First-principles data

| formula | space group | system | functional | remark | result |
|---|---|---|---|---|---|
| bare TiN(100) | - | reaction RuO4 → RuO3* + O* at a full inhibitor layer of bis(dimethylamino)dimethylsilane (bound by SiMe2(NMe2)2 → SiC4H12N* + C2H6N*; 1.1 per nm²), less one molecule per cell,, 1.78 nm² cell | rev-vdW-DF2//r2SCAN+rVV10 | not checked against measurements; from a constrained structure, not a true saddle; its electronic state is in doubt; other bonds change too | transition-state energy (relative to the separated reactants) -6.11 eV; shift of the transition-state energy by the inhibitor (inhibited less uninhibited surface, each at its best site) -0.50 eV |
| vacuum-separated ZrO2 (100) slab containing 6 cation layers and constructed from the monoclinic structure (space group P21/c) | - | unpassivated | HSE06 on r2SCAN+rVV10 geometries | not checked against measurements; the k-mesh can miss a band edge | ionisation energy (mean of both faces) 8.25 eV; electron affinity (mean of both faces) 3.26 eV; calculated band gap (counting any surface states) 4.99 eV |
| gas-phase reaction Al(CH3CH(CH3)O)I2 → Al(CH3CH(CH3)O)I + I | - | - | a collision-limit estimate on r2SCAN-D4//PBE0-D3(BJ) with Lindemann falloff | not checked against measurements | log10 of an upper bound on the rate constant in s⁻¹ (300 °C, in 100 Pa of N2) -12.5 |
| SiF4 adsorbed on Ni/Si-terminated NiSi(010) (axes b < a < c) | - | - | rev-vdW-DF2 | this method missed its lab check | adsorption energy (negative if bound) -0.20 eV; formation energy (against HF(g), SiH4(g) and H2(g)) -5.35 eV |
| isolated GaN(10-10) slab of 2 cation planes built from the P6_3mc wurtzite phase | - | unpassivated | r2SCAN+rVV10 | not checked against measurements; the film left that phase as it relaxed, and what it became depends on the search | excess stress per face along the cell's 3.19 Å edge (positive if tensile) -2.85 N/m; excess stress per face perpendicular to the cell's 3.19 Å edge (positive if tensile) -5.01 N/m; magnitude of the shear excess stress per face along the cell's 3.19 Å edge 0.00 N/m |
| amorphous InGaZnO4 | - | Zn atom (bonded to 4 O; 3.32 Å from the defect) at an O vacancy (charge +2; the missing O was bonded to 2 In, 1 Ga and 1 Zn; nearest metals In at 2.3 Å, Zn at 2.4 Å, In at 2.5 Å, Ga at 2.8 Å and Zn at 3.3 Å) | LAK on r2SCAN geometries | such values missed their lab check; a learned potential made the glass; the sign means little, as η is near 1 | quadrupole coupling C_Q of ⁶⁷Zn -22.1 MHz |
| the gas-phase dissociative electron attachment e⁻ + Zr(iPr)Cl3 → ZrCl3⁻ + iPr | - | - | PBE0-D3(BJ)//ωB97X-D3(BJ) | not checked against measurements; a ground state's spin is unsure | thermochemical threshold energy at 0 K 1.31 eV |
| fluorine-doped silicate glass (SiOF) with 7 at% F (Si36F8O68 supercell) | - | one H2 molecule, at the bottleneck of one simulation cell, within a ring of 7 Si and 7 O, centered 2.06 Å from the nearest atom of the unperturbed glass, shortest contact H···O 2.37 Å | r2SCAN+rVV10 | the glass is a bond-switching model | length of the hop over the barrier 5.3 Å; largest net move of an atom of the glass in the hop over the barrier 0.2 Å; barrier of that single hop from its shallower side (at coarser settings) 0.24 eV; barrier of that single hop from its deeper side (at coarser settings) 0.37 eV |
| amorphous In-Ga-Zn oxide (In:Ga:Zn = 2:1:1) | - | O atom (neighbours Ga at 1.90 Å (which has 5 O), In at 2.05 Å (4 O), In at 2.20 Å (5 O), In at 2.38 Å (7 O); 2.59 Å from the defect) at an O vacancy holding one H (charge +1; as H on metal; the missing O was bonded to 3 In and 1 Zn; nearest metals Zn at 1.9 Å, In at 2.2 Å, In at 2.4 Å, In at 2.6 Å and In at 3.5 Å) | r2SCAN ΔSCF | not checked against measurements; a learned potential made the glass; without the cell's charged background, about 0.2 eV higher per unit of positive charge | core-level O 1s binding-energy shift (relative to its element's mean in the defect-free film) 0.18 eV |
| Si | - | Mo interstitial, charge +1, spin 1/2, about C3v symmetry, nucleus: Si with 4 Si at 2.34 to 2.39 Å and 1 Mo at 2.49 Å, 2.49 Å from the atom with the most spin | HSE06 | sensitive to the k-mesh; rough, as it's sensitive to the k-mesh; the isotropic part lacks core polarization | principal ²⁹Si hyperfine value (smallest in size) 45.1 MHz; principal ²⁹Si hyperfine value (middle in size) 47.1 MHz; principal ²⁹Si hyperfine value (largest in size) 47.1 MHz |
| 4H-SiC | P63mc | O on C's site next to interstitial O, 4H polytype, charge 0, C1 but nearly Cs symmetry | RPBE at r2SCAN's lattice | - | mean distance from O to 2 Si neighbours (for the other of the defect's two O) 1.629 Å; mean distance from O to 2 Si neighbours (for one of the defect's two O) 1.629 Å |
| 4-layer stack of H-MoTe2 in AbA CaC BcB CbC stacking | - | site letters run upward through the stack, cations lowercase and anions uppercase | r2SCAN+rVV10 | not checked against measurements | interlayer binding energy (per interface) 21.96 meV/Å²; electrostatic potential step (vacuum above minus below) 104.8 mV; out-of-plane 2D polarization (positive upward) 0.928 pC/m |
| bare W(110) | - | ordered monolayer of the sulfonic acid C6H6O3S (R-SO3H → RSO3* + ½ H2, R = phenyl) | rev-vdW-DF2 | not checked against measurements; a small difference, which magnifies errors | reaction energy per added molecule (on going from 3.54 to 4.04 per nm², negative if favourable) -3.8 eV; reaction energy per added molecule (on going from 4.04 to 4.72 per nm², negative if favourable) -3.2 eV |
| Ta-doped SnO2 (P42/mnm, 3.12% of Sn sites substituted, 8.6×10²⁰ cm⁻³) | - | periodic dopants in the neutral charge state, lattice vectors of the r2SCAN-relaxed undoped host, spin-orbit effects omitted | LAK on r2SCAN geometries | not checked against measurements | shift of the valence band edge on doping (aligned at the host's cores) -0.033 eV; spectral weight kept by the valence band edge 98 %; share of the valence band edge on Ta 0.0 %; shift of the conduction band edge on doping (aligned at the host's cores) 0.047 eV; spectral weight kept by the conduction band edge 98 %; share of the conduction band edge on Ta 0.9 % |
| MnCl(CO)3⁺ + CO + 2e⁻ channel in electron ionization of gas-phase MnCl(CO)4 | - | - | ωB97M-V//ωB97X-D3(BJ) | not checked against measurements; far from the other functionals | thermochemical threshold energy at 0 K 7.64 eV |
| amorphous indium gallium zinc oxide with an atomic ratio of In:Ga:Zn = 5:1:6 | - | O atom (bonded to 4 In at 2.07 to 2.54 Å), undefected host, quenched structure no. 1 | r2SCAN with semicore states | such values missed their lab check; a learned potential made the glass | quadrupole coupling C_Q of ¹⁷O 3.64 MHz |
| an isolated pair of neutral Lu and W atoms | - | lowest electronic state found, head-on collision, by centre-of-mass energy | scalar-relativistic ωB97M-V | not checked against measurements | distance of closest approach (at 300 eV) 0.970 Å; distance of closest approach (at 1000 eV) 0.749 Å; distance of closest approach (at 3000 eV) 0.572 Å |
| the gas-phase dissociative electron attachment e⁻ + BMe → B⁻ + CH3 | - | - | B2GP-PLYP-D3(BJ)//ωB97X-D3(BJ) | not checked against measurements | thermochemical threshold energy at 0 K 3.61 eV |
| V_O+NH near the interface of amorphous Al2O3 on amorphous InGaZnO4 | - | z = 0.6 Å into amorphous Al2O3, with z = 0 at interface 1 | HSE06 | one site in one model; the passivant doesn't stay bonded at the defect | net spin moment (charge state +1) 1 μB; largest Hirshfeld spin of one atom, on N (charge state +1) 0.69 μB |
| an isolated pair of neutral Y and Sn atoms | - | lowest electronic state found, relative to the separate atoms | scalar-relativistic ωB97M-V | not checked against measurements | interaction energy (0.3 Å apart) 11408.5 eV; interaction energy (0.35 Å apart) 7836.9 eV; interaction energy (0.4 Å apart) 5418.6 eV; interaction energy (0.45 Å apart) 3845.6 eV; interaction energy (0.5 Å apart) 2827.3 eV; interaction energy (0.6 Å apart) 1636.2 eV |
| tungsten at the Σ5 (210)[001] symmetric tilt grain boundary in fcc copper | - | 1 solute atom per 0.86 nm² | PBEsol | only its sign in r2SCAN was checked against measurements | Rice-Wang change in the work of separation per solute atom (negative if embrittling) (solute left where the cleavage finds it) 1.89 eV |
| near-interfacial V_O in model 2 of an amorphous SiO2/InGaZnO4 bilayer, both layers amorphous | - | 5.3 Å into the amorphous SiO2 from interface 2, total charge +1, reaction: among the atoms of Si-H-Si, a step that breaks O-Si and Si-H and forms Si-Si and O-H | HISS | one path at one site in one model; an end point may not be fully relaxed; may include a change elsewhere in the stack; the path dips below its start; the products have a lower arrangement; not checked against measurements | reaction energy (final less initial state) 1.35 eV |
| non-crystalline Si3N4 with 4.3 surface NH2 and 4.3 surface NH per square nanometer | - | reaction N-H* + HfCp(NMe2)3 → N-Hf(C5H5)(NMe2)2* + HNMe2 (HfCp(NMe2)3 = (cyclopentadienyl)tris(dimethylamido)hafnium) at a full inhibitor layer of benzenethiol (bound by PhSH + NH2* → C6H5S* + NH3; 3.4 per nm²), 1.16 nm² surface unit cell | optB88-vdW//r2SCAN+rVV10 | not checked against measurements; from a constrained structure, not a true saddle; its edge-sharing tetrahedra may be unusually reactive; one patch of a glass that a learned potential made; the slab has a lower form | transition-state energy (relative to the separated reactants) 6.37 eV; activation barrier (from the adsorbed state) 7.36 eV; shift of the transition-state energy by the inhibitor (inhibited less uninhibited surface, each at its best site) 6.98 eV |
| shorted MIM capacitor with a wurtzite Al0.67Sc0.33N(0001) dielectric and Al(111) electrodes | - | 8 cation planes thick, ordered alloy with zigzag chains of the rarer cation, fcc Al strained to fit the film, abrupt single-domain model, with 2/3 N added for each outermost cation at its top interface | PBEsol on r2SCAN+rVV10 geometries | not checked against measurements; an electrode reconstructed; such voltages were far off in lab checks, mostly with the wrong sign | built-in voltage (top electron barrier minus bottom, at zero displacement field) -0.03 V |